Calculated properties

Calculations on interfacial diffusion of Zr at the Cu(111)/α-Al2O3(0001) coincidence interface with Al termination (matched at 13:4 surface cells, rotated by 13.9°, Al2O3 strained by -4.2% and -4.2%) with RPBE (remark: the same calculation in r2SCAN missed its lab check; an idealized interface; the cell's two interfaces act on each other across the thin layer) yield a Zr_Cu–V_Cu pair migration barrier along [-101] of 2.27 eV and a Zr_Cu–V_Cu pair migration barrier along [1-21] of 2.27 eV.